Calculated properties

crystal, space group, functional, result, measured
TlGaSe2, C2/c, r2SCAN+rVV10, calculated density 6.36 g cm⁻³; ΔE vs. competing phases 48 meV atom⁻¹; E_coh per atom 3.32 eV per atom, "TlGaSe2 (TlSe type, high-pressure form II, I4/mcm): density 6.72 g/cm³ (directly measured density)"
Ni7B, P4/mbm, DFT (r2SCAN), calculated density 8.90 g cm⁻³; ΔE vs. competing phases 36 meV atom⁻¹; E_coh per atom 4.93 eV per atom; density of states at the Fermi energy 0.98 per eV per atom, -
monoclinic TaRu, P2/m, revTPSS, calculated density 15.06 g cm⁻³; density of states at the Fermi energy 0.34 per eV per atom, "TaRu (L1_0, P4/mmm): density 14.83 g/cm³"
trigonal Be6Al2O9, P31m, hybrid DFT (HSE06), calculated density 3.30 g cm⁻³, -
trigonal Sc2Te2Se, P3112, r2SCAN+rVV10, calculated density 5.10 g cm⁻³; ΔE vs. competing phases 18 meV atom⁻¹; E_coh per atom 4.83 eV per atom, -
Y3Co6Al2, Im-3m, DFT (r2SCAN), calculated density 6.33 g cm⁻³; ΔE vs. competing phases 26 meV atom⁻¹; E_coh per atom 4.61 eV per atom; density of states at the Fermi energy 0.82 per eV per atom, -
rhombohedral La2SiO4, R-3m, DFT (r2SCAN), calculated density 5.62 g cm⁻³; ΔE vs. competing phases 343 meV atom⁻¹; E_coh per atom 6.46 eV per atom, -
cubic MnFe5, F-43m, revTPSS, calculated density 8.12 g cm⁻³; density of states at the Fermi energy 1.20 per eV per atom, -
orthorhombic Si3BP5, C222, r2SCAN+rVV10, calculated density 2.71 g cm⁻³; ΔE vs. competing phases 105 meV atom⁻¹; E_coh per atom 4.41 eV per atom; density of states at the Fermi energy 0.01 per eV per atom, -
orthorhombic Co2VO4, Pmn21, r2SCAN+U, calculated density 5.23 g cm⁻³; ΔE vs. competing phases 53 meV atom⁻¹, -
triclinic Ti3V10O16, P1, r2SCAN+U, calculated density 4.87 g cm⁻³; ΔE vs. competing phases 25 meV atom⁻¹, -
orthorhombic ScNi2SiB2, Cmmm, DFT (r2SCAN), calculated density 5.58 g cm⁻³; ΔE vs. competing phases 275 meV atom⁻¹; E_coh per atom 5.49 eV per atom; density of states at the Fermi energy 0.48 per eV per atom, -